DFT results

r2SCAN + a Boltzmann size-effect model run on CaCu2Ge2 (I4/mmm), (110) top surface, current in that plane and perpendicular to [1-10], single crystal with fully diffuse surfaces (remark: not checked against measurements; its bulk resistivity comes from a calculation that missed its lab check) finished: line resistivity at 295 K (5 nm CD, aspect ratio 1) = 22.1 micro-ohm cm, line resistivity at 295 K (10 nm CD, aspect ratio 1) = 14.9 micro-ohm cm, line resistivity at 295 K (20 nm CD, aspect ratio 1) = 11.0 micro-ohm cm
a collision-limit estimate on r2SCAN-D4//PBE0-D3(BJ) run on gas-phase reaction Zr(OH)2 → Zr(OH) + OH (remark: not checked against measurements; a ground state's spin is unsure) finished: upper-bound log10 k(p→∞) at 200 °C, with k in s⁻¹ = -41.9, upper-bound log10 k(p→∞) at 300 °C, with k in s⁻¹ = -31.5, upper-bound log10 k(p→∞) at 400 °C, with k in s⁻¹ = -24.3
HSE06 (partly with r2SCAN force constants) + T-matrix and Boltzmann transport run on 3C-SiC (F-43m), interstitial Ni, neutral, 1e20 defects/cm³ (remark: the same calculation in r2SCAN missed its lab check) finished: mode-averaged phonon-defect scattering rate at 2 THz with only the interatomic force constants (IFCs) perturbed = 0.073 ns⁻¹, mode-averaged phonon-defect scattering rate at 3 THz with only the interatomic force constants (IFCs) perturbed = 0.41 ns⁻¹, mode-averaged phonon-defect scattering rate at 4 THz with only the interatomic force constants (IFCs) perturbed = 1.5 ns⁻¹, mode-averaged phonon-defect scattering rate at 6 THz with only the interatomic force constants (IFCs) perturbed = 10 ns⁻¹, mode-averaged phonon-defect scattering rate at 8 THz with only the interatomic force constants (IFCs) perturbed = 42 ns⁻¹, mode-averaged phonon-defect scattering rate at 12 THz with only the interatomic force constants (IFCs) perturbed = 47 ns⁻¹
r2SCAN+rVV10 run on free-standing (100)-cut slab of Pbca TiO2 (brookite) containing 6 layers of metal atoms, indexed on a 9.2 × 5.4 × 5.1 Å cell, at -2% biaxial strain, bare (remark: not checked against measurements) finished: ⟨M–O⟩ bond length of 2-coordinated surface O atoms = 1.83 Å, average q_Bader of surface O bound to 2 cations = -1.07 e, ⟨M–O⟩ bond length of 3-coordinated surface O atoms = 1.94 Å, average q_Bader of surface O bound to 3 cations = -1.16 e
rev-vdW-DF2 run on amorphous SiO2 with 4.1 OH per nm², band of the antisymmetric Si-O stretch of O bonded to two Si (one mode per cell) at the reacting site after the step O-H* + SiCl4 → O-SiCl3* + HCl, 1.5 nm² cell (remark: not checked against measurements; one small patch, and a learned potential made the glass; the product may have lower forms) finished: infrared intensity per cell for polarization perpendicular to the surface = 210 km/mol
r2SCAN+rVV10 run on Nb_6 on clean TiN(100), unreacted with the surface (remark: this method missed its lab check; a larger cell may hold a lower, longer shape; the program warned about an electronic state) finished: energy of the heaped or upright form less the flat-lying form = 1.60 eV
transition-state theory on ωB97M-V//PBE0-D3(BJ) run on the gas-phase reaction Be(OMe)2 → BeH(OMe) + HCHO (remark: not checked against measurements) finished: log10 of the high-pressure-limit rate constant in s⁻¹ at 200 °C = -12.4, log10 of the high-pressure-limit rate constant in s⁻¹ at 300 °C = -8.0, log10 of the high-pressure-limit rate constant in s⁻¹ at 400 °C = -4.9
r2SCAN-D4//ωB97X-D3(BJ) run on electron-impact ion-pair formation from gas-phase ZrCl3(NC4H8) yielding ZrCl3⁻ and rearranged NC4H8⁺, ligand: pyrrolidino (remark: not checked against measurements; a ground state's spin is unsure) finished: thermodynamic threshold energy at 0 K = 7.76 eV
r2SCAN run on thallium monosulfide (R-3m), r2SCAN structure (remark: without dispersion, so weakly bound layers or chains may lie too far apart; its Fermi surface is small, so slight doping could change this greatly; it has a gap, or nearly one, in some functional, so may be no metal) finished: average carrier speed at the Fermi level = 3.72 ×10⁵ m/s
LAK on r2SCAN geometries run on amorphous Ga2O3, O atom (bonded to 3 Ga; 3.31 Å from the defect) at an O vacancy holding one H (charge -1; as H on metal; the missing O was bonded to 3 Ga; nearest metals Ga at 1.8 Å, Ga at 1.9 Å, Ga at 2.4 Å, Ga at 3.3 Å and Ga at 3.6 Å) (remark: such values missed their lab check; a learned potential made the glass; metals trap two of the electrons, and in HSE06 such forms are almost never as stable as charge +1) finished: oxygen-17 quadrupolar coupling C_Q = 5.13 MHz
HSE06 on r2SCAN geometries run on amorphous InGaZnO4 of low density (5.53 g/cm³), O atom (bonded to 1 Ga and 3 Zn; 3.10 Å from the defect) at interstitial H (charge -1; as a hydroxyl; nearest metals Zn at 2.3 Å, Zn at 2.4 Å, Ga at 3.0 Å, In at 3.0 Å and Zn at 3.0 Å) (remark: such values missed their lab check; a learned potential made the glass; metals trap two of the electrons, and in HSE06 such forms are almost never as stable as charge +1; includes a lasting rearrangement of the glass) finished: oxygen-17 quadrupolar coupling C_Q = 3.20 MHz
r2SCAN+rVV10 run on bilayer heterojunction with a SnS2 top layer and a polar CuInP2Se6 bottom layer, √3×√3 on 1×1 cells, rotated by 30°, the polar layer strained to fit, the polar layer's dipole away from SnS2, which lies on its side without the Cu (remark: not checked against measurements) finished: valence band maximum relative to the vacuum above (at Γ in the supercell's folded zone) = -5.972 eV, fraction of the VBM probability density in layer 1 from the bottom = 100 %, fraction of the VBM probability density in layer 2 from the bottom = 0.00 %, conduction band minimum relative to the vacuum above (at M in the supercell's folded zone) = -5.144 eV, CBM weight on layer 1 from the bottom = 4 %, CBM weight on layer 2 from the bottom = 96 %
rev-vdW-DF2//r2SCAN+rVV10 run on H-covered Si(001)-2×1, reaction SnH4(g) + H* → SnH3* + H2(g) (exchange with a surface group; the two bonds swap partners) at a surface Ge atom next to Si, 2.36 nm² cell (remark: not checked against measurements) finished: activation energy from the adsorbed state = 1.61 eV, apparent barrier referenced to separated reactants = 1.39 eV, reverse activation energy from the adsorbed products = 2.11 eV, Ea,overall incl. desorption (largest energy increase from any state to a later one) = 1.61 eV
ωB97M-V//ωB97X-D3(BJ) run on CrO2Cl⁻(g) → CrOCl(g) + O⁻(g) (remark: not checked against measurements; unsure, as CCSD(T) disagrees; the double hybrid and the other functionals disagree) finished: energy change on dissociation at 0 K = 6.32 eV
rev-vdW-DF2 run on reaction cyclo[CCCHCHCH]* → CHCHCHCC* on Ni-terminated δ-Ni2Si(100) (axes b < a < c) (remark: this method missed its lab check) finished: activation barrier relative to the adsorbed reactant = 1.30 eV
ωB97M-V//ωB97X-D3(BJ) run on gas-phase ion-pair formation e⁻ + AlCl3(py) → AlCl2(py)⁺ + Cl⁻ + e⁻, py: pyridine (remark: not checked against measurements) finished: thermodynamic threshold energy at 0 K = 7.23 eV
DD-PBE0 on r2SCAN+rVV10 geometries run on perovskite polymorph of CaZrO3, (001) film at +1% biaxial strain, space group P21/m (remark: not checked against measurements) finished: calculated energy band gap = 6.08 eV
r2SCAN+rVV10 run on dimerized Si(100)-(2×1) with one terminal Si-H bond per dimer atom, etch step (*Si)2(*SiH)CH + H(g) → (*Si)2CH2 + *SiH• (H• breaking the C-Si dimer bond, from the C side; C in place of the reacting Si atom), 1.18 nm² cell finished: change in perpendicular dipole moment per cell from the starting surface to the end of the step (positive towards the vacuum, any evolved gas removed) = 0.00 e Å
ωB97X-D3(BJ) run on gaseous ZnEt(OSiMe3)⁻, doublet, anion of: ethyl(trimethylsiloxo)zinc (remark: the ion is at best metastable) finished: zero-point vibrational energy = 4.845 eV
RPBE on rescaled rev-vdW-DF2 geometries run on Ir in place of one Cu atom 2.1 Å below the Cu(111) surface (remark: the same calculation in rev-vdW-DF2 missed its lab check on pure metals) finished: energy to replace one copper atom with iridium using the elemental solids as reservoirs = 0.37 eV, energy of segregation from the corresponding site 4.1 Å deep to this site (negative if favorable) = 0.18 eV
ωB97X-D3(BJ) run on gaseous RhCp(CO)(OH2), name: aqua(carbonyl)(cyclopentadienyl)rhodium finished: minimum center–ligand bond length r(Rh–C) = 1.829 Å, longest Rh–C distance from the central atom to a ligand = 2.310 Å, distance from the rhodium centre to a ligand oxygen atom = 2.216 Å, angle subtended at Rh by C and the cyclopentadienyl ring centre = 136 degrees, θ(C–Rh–O) = 94 degrees, Cp(centroid)–Rh–O angle = 130 degrees
harmonic transition-state theory on r2SCAN+rVV10//rev-vdW-DF2 run on the reaction Al(Me-amd)I2* → AlI2* + Me-amd* on Al-terminated θ-CuAl2(001), Me-amd: N,N'-dimethylacetamidinate (remark: the same calculation in rev-vdW-DF2 missed its lab check on barriers; only an estimate, as no saddle converged) finished: log10 of the forward rate constant in s⁻¹ at 200 °C = 6.1, log10 of the forward rate constant in s⁻¹ at 300 °C = 7.5, log10 of the forward rate constant in s⁻¹ at 400 °C = 8.5, log10 of the site-normalized backward rate constant in s⁻¹ at unit coverages, 300 °C = 7.9, base-10 logarithm of the reactive sticking coefficient at 300 °C = 0.0
CCSD(T)//ωB97X-D3(BJ) run on dissociative electron capture by gaseous RuHF2 to give RuHF⁻ and atomic fluorine (remark: not checked against measurements) finished: thermodynamic threshold energy at 0 K = 2.88 eV
PBEsol with spin–orbit coupling + Landauer transport run on Mo at the Σ5 (210)[001] symmetric tilt grain boundary in fcc Ir, substituting for Ir, 6.05 solute atoms per nm² (remark: the same calculation in r2SCAN missed its lab check on pure metals' clean boundaries; may not be converged) finished: RA_doped − RA_clean = 0.513 fΩ m², resistance–area product (RA) = 1.01 fΩ m², mean probability of electron backscattering at the interface = 66.4 %, Landauer conductance per unit area = 0.6576 ×10¹⁵ S/m²
ωB97X-D3(BJ) run on gaseous Mo(CO)4(NH3), name: amminetetracarbonylmolybdenum finished: Hirshfeld charge on Mo = 0.28 e, lowest CO ligand charge (Hirshfeld) = -0.18 e, highest net charge on an individual carbonyl ligand from Hirshfeld population analysis = -0.09 e, Hirshfeld charge on the NH3 ligand = 0.24 e
r2SCAN run on carbon (Fd-3m), S on a lattice site finished: nearest-neighbour S–C distance, charge state -1 = 1.69 Å, off-center displacement of S (charge state -1) = 0.29 Å
r2SCAN on r2SCAN+rVV10 geometries run on a free-standing (001) film of 8 cation layers cut from tetragonal (P42/nmc) ZrO2, indexed on a 3.6 × 3.6 × 5.2 Å cell, with 2 × (O replaced by 2 F) on each face per 26 Å² cell (remark: not checked against measurements; the film left that phase as it relaxed, and what it became depends on the search) finished: slab excess energy over the bulk crystal and isolated HF and H2O at 0 K, divided by the combined area of both faces = -1.352 J m-2, excess energy over the bulk monoclinic (P21/c) polymorph and free HF and H2O molecules at 0 K = -192.8 meV per cation, oxygen-to-fluorine substitution energy of the bare film per O replaced by 2 F (reactant HF, byproduct H2O, negative if favorable) = -2.208 eV, size of the vacuum-level shift from one face to the other = 0.01 eV
transition-state theory on r2SCAN+rVV10 (no better than guessing on published processes) run on bare W(110) versus amorphous Si3N4 with 4.3 NH2 and 4.3 NH per nm², initial uptake of bis(ethylbenzene)molybdenum after the inhibitor 3-hexyne (100 Pa; a layer with a one-molecule gap in each cell wherever it stays), precursor at 10 Pa (remark: this method missed its lab check on sticking probabilities; first steps on ideal surfaces, not a film's selectivity; one patch of a glass that a learned potential made; the slab has a lower form; this approach missed its lab check on selectivity; uptake on Si3N4 is rough; uptake on W(110) is rough) finished: base-10 logarithm of the uptake rate on W(110) relative to Si3N4 at 150 °C = 17.3, base-10 logarithm of the uptake rate on W(110) relative to Si3N4 at 250 °C = 14.0, base-10 logarithm of the uptake rate on W(110) relative to Si3N4 at 350 °C = 11.8
HSE06 on r2SCAN geometries run on amorphous mixed oxide of indium, gallium and zinc in the atomic proportions 3:2:1, interstitial H (charge 0; as H on metal; nearest metals Ga at 1.8 Å, In at 2.0 Å, Zn at 2.4 Å, In at 2.5 Å and Ga at 2.8 Å) (remark: not checked against measurements; a learned potential made the glass; the structure isn't a minimum in HSE06; this form is never the stable one in HSE06) finished: standard deviation of the full EPR spectrum due to In, Ga and H hyperfine splittings = 23.4 mT, standard deviation of the full EPR spectrum due to In, Ga and H hyperfine splittings excluding the largest-contributing nucleus = 16.2 mT, effective fraction of the ~170-atom cell over which the spin is delocalised (participation ratio) = 0.074
r2SCAN+rVV10 run on tetragonal P42/nmc ZrO2 with Ta substituting 12.5% of the cation sites and N substituting 6.25% of the anion sites, stress-free, one quasi-random Zr28Ta4O60N4 cell finished: mean net Bader charge of Ta = 2.89 e, mean net Bader charge of Zr = 2.69 e, mean net Bader charge of O = -1.34 e, mean net Bader charge of N = -1.63 e
r2SCAN run on interstitial H near the interface of amorphous HfO2 on amorphous InGaZnO4, 1.7 Å into the amorphous HfO2 from interface 1, bonded to 1 O at charge +1, bonded to 1 O at charge -1 (remark: one site in one model; one charge is only metastable; the H stays a proton, with its electrons on the stack's own atoms; the same calculation in HSE06 missed its lab check) finished: (+1/-1) charge transition level above the VBM of amorphous InGaZnO4 = 2.49 eV
PBE0-D3(BJ) run on gaseous Ru(acnac)3, acnac: 4-methylamino-3-penten-2-onato finished: shortest Ru-N bond in the coordination sphere of the central atom = 2.026 Å, longest ruthenium-nitrogen distance from centre to ligand = 2.080 Å, shortest Ru-O bond in the coordination sphere of the central atom = 1.997 Å, longest ruthenium-oxygen distance from centre to ligand = 2.017 Å, central Ru atomic charge from intrinsic atomic orbitals = 1.13 e, Bader partial charge on the Ru centre = 1.56 e